Simulation summary

formula  system  theory  remark  ⁷¹Ga quadrupole coupling constant (C_Q) [MHz]  electric-field-gradient (EFG) asymmetry η
low-density a-InGaZnO4 (ρ = 5.24 g/cm³)  Ga atom (bonded to 5 O; to 4 O without the defect; 3.95 Å from the defect) at an O vacancy holding two H (charge 0; as two H on metals; the missing O was bonded to 1 In, 1 Ga and 1 Zn; nearest metals Ga at 1.7 Å, Zn at 1.8 Å, In at 2.7 Å, Zn at 2.8 Å and In at 3.5 Å)  r2SCAN meta-GGA  such values missed their lab check; a learned potential made the glass  -24.2  0.61